Calculated properties

With r²SCAN, we obtain for a (100)-oriented surface of Lu1 Pt2 Si1 (space group Pnma, orthorhombic) a surface energy per unit area of 1.71 J/m2. Calculations on a (111)-oriented surface of lithium zinc antimonide (LiZnSb) (space group F-43m, cubic) with r²SCAN+rVV10 (remark: may be polar) yield a surface energy per unit area of 0.57 J/m2. Calculations on the (210) surface of orthorhombic PtSi (space group Pnma) with r²SCAN yield a surface energy per unit area of 1.32 J/m2. Calculations on the (112) surface of SmPtSi (space group I41md) with r²SCAN yield a surface energy per unit area of 1.27 J/m2.